[r²SCAN+rVV10 with HSE06 band edges] strontium magnesium antimonide (SrMg2Sb2) (space group P-3m1), point defect V_Sb (remark: further charges may be stable): unpaired-spin count for q = +2 = 1, unpaired-spin count for q = +1 = 0.00